GGA-PBEsol predicts that C54 TiSi2 (Fddd) (at 4 GPa) has a maximum first-shell Ti–neighbour separation r_max of 2.724 Å and a (V − V_0)/V_0 of -2.469 %.